DFT results

## clean cubic TaN(100) in a distorted geometry, surface Ta atom (bonded to 5 N and H; 0.7 Å below the adsorbate-free surface's top heavy atom) beside intact adsorbed Ta(NMe2)5, coverage = 0.65/nm2
PBEsol ΔSCF on r2SCAN+rVV10 geometries results
remark: its lab check passed, but had no case like this; the thin slab distorts; the surface is metastable, as it has a lower form; partly dissociated, with a bond stretched by over 18%; the slab is probably too thin, so it may be 0.4 eV off; its calibration, in a metal, may not carry over
core-level Ta 4f7/2 binding energy (from the Fermi level, calibrated to one measured line): 23.74 eV

## bare Ta(110), surface Ta atom (bonded to 10 Ta, and to Ru of the adsorbate; 0.1 Å below the adsorbate-free surface's top heavy atom) beside reacted RuO4 (split into ORu (on Ta) and 3 × O (on Ta)), coverage 0.81 per nm²
r2SCAN ΔSCF on r2SCAN+rVV10 geometries results
remark: its lab check passed, but had no case like this; other products may be lower
core-level Ta 4f7/2 binding energy (from the Fermi level, calibrated to one measured line): 21.88 eV
core-level Ta 4f7/2 binding-energy shift (relative to the substrate's own line): 0.32 eV
initial-state part of the Ta 4f7/2 shift (relative to the substrate's own line): 0.27 eV
final-state (screening) part of the Ta 4f7/2 shift (relative to the substrate's own line): 0.05 eV